Calculated properties

When a (001) film of WPd4 (about 8 Å thick, with Ag for the outermost Pd) is calculated with HSE06, the D(E) averaged from about 0.2 eV below to about 0.2 eV above EF is 0.740 states/eV per atom.
We ran PBEsol on the (110) surface of Hf2NbAg (space group P4/mmm) (9.5 Å film) and found that its D(E) averaged from about 0.2 eV below to about 0.2 eV above EF is 1.116 states/eV per atom.
We ran mBEEF on the (11-20) facet of TaMoN2 (space group P-3m1, #164) (8.6-Å-thick slab) and found that its D(E) averaged from about 0.2 eV below to about 0.2 eV above EF is 0.451 states/eV per atom.
When a (110) thin film of Ta5W4Ru (approximately 9 Å thick) is calculated with HSEsol, the D(E) averaged from about 0.2 eV below to about 0.2 eV above EF is 0.620 states/eV per atom.